Compound  Space group  Case  Theory  Result
Ga4Al2P3Sb3  P-4m2  P-4m2 order with 44% unlike pairs  PBE  E_form -0.25 eV/atom
Ba2NbTiO6  P4/mmm  +2% biaxial strain in the (110) plane, other dimensions held  PBEsol  mean nearest-neighbour (NN) spacing 2.200 Å; shortest center-to-vertex distance in the Ti coordination polyhedron 2.039 Å; distance from Ti to its farthest first-shell neighbor 2.070 Å